At the HSE06 on r2SCAN+rVV10 geometries level, a free-standing (010) slab of polar orthorhombic (Pca21) HfO₂ with 6 cation layers (polar axis along c, in-plane lattice parameters relaxed, areas refer to the as-cut cell, clean surfaces) (remark: not checked against measurements; the k-mesh can miss a band edge) shows an ionisation energy (mean of both faces) of 8.21 eV, an electron affinity (mean of both faces) of 2.84 eV and a calculated band gap (counting any surface states) of 5.37 eV. At the HSE06 on r2SCAN+rVV10 geometries level, a free-standing (100) film of 6 cation layers cut from polar orthorhombic (Pca21) ZrO2 (polar axis c, 2×1 cell, bare) (remark: this method missed its lab check; the k-mesh can miss a band edge) shows an ionisation energy (from the bulk band edge, mean of both faces) of 8.52 eV.